DFT results

Formula & Case & Functional & Remark & Result \\
\hline
a-SiO2 substrate with 4.1 Si-CH3 sites per square nanometre & reaction RuO4 → RuO4* (with its Ru=O added across a bond of the surface's Si, which opens), in-plane cell area 1.45 nm², pressure of the gas 10 Pa & transition-state theory on HSE06-D3(BJ)//r2SCAN+rVV10 & r2SCAN+rVV10 missed its lab check on sticking probabilities; a lower, reacted state exists; its electronic state is in doubt; may include the release of crowding strain; one patch of a glass that a learned potential made; the product can fall back, so it assumes a further step that takes 1 s; the slab may have a lower form; with estimated vibrations & log10 of the net rate per site in s⁻¹, ignoring competing reactions (150 °C) -20.2; log10 of the net rate per site in s⁻¹, ignoring competing reactions (250 °C) -18.8; log10 of the net rate per site in s⁻¹, ignoring competing reactions (350 °C) -17.7; log10 of the net rate per site in s⁻¹, ignoring competing reactions (450 °C) -17.0 \\
amorphous Si3N4 with 4.3 NH2 and 4.3 NH per 100 Å² of surface & reaction [C2H3O2]* + Hf(NO3)4 → NO3* + [C2H3O2]Hf(NO3)3 at a full inhibitor layer of acetic acid (bound by AcOH + NH2* → C2H3O2* + NH3; 4.3 per nm²), less one molecule per cell,, in-plane cell area 1.16 nm², pressure of the gas 10 Pa & transition-state theory on HSE06-D3(BJ)//r2SCAN+rVV10 & not checked against measurements; from a constrained structure, not a true saddle; its edge-sharing tetrahedra may be unusually reactive; one patch of a glass that a learned potential made; the slab has a lower form; with estimated vibrations & log10 of the net rate per site in s⁻¹, ignoring competing reactions (150 °C) -17.3; log10 of the net rate per site in s⁻¹, ignoring competing reactions (250 °C) -14.7; log10 of the net rate per site in s⁻¹, ignoring competing reactions (350 °C) -12.9 \\